First-principles data

| crystal | case | method | remark | computed bandgap energy (counting any defect levels) [eV] |
|---|---|---|---|---|
| La-doped layered hexagonal Al0.75Sc0.25N (2.08% of cation sites, layers held flat) | no applied stress, one SQS realization with cell contents Al35Sc12LaN48 | DFT-PBEsol | the same calculation in HSE06 missed its lab check | 1.74 |
| HfO2 in the tetragonal P42/nmc structure with Sc replacing 12.5% of the cations, charge-balanced by vacancies on 3.12% of the O sites | +2% biaxial strain relative to the polar phase's (111) plane, lowest-energy orientation for this phase, one Hf28Sc4O62 SQS cell | DFT-r2SCAN | not checked against measurements; the tetragonal cell is distorted, and is tetragonal only on average | 4.71 |